Computed values

r²SCAN run on Rh1 Sc3 Te2 Zr3 (space group P-62m, No. 189) finished: Sc local moment = 0.10 μB, Zr local moment = 0.07 μB, Rh local moment = 0.05 μB
r²SCAN run on Ir5 Ni1 Rh6 (space group Cmmm, No. 65) finished: average volume of nickel atoms by Bader partitioning = 10.4 Å3, average volume of rhodium atoms by Bader partitioning = 13.2 Å3, average volume of iridium atoms by Bader partitioning = 15.0 Å3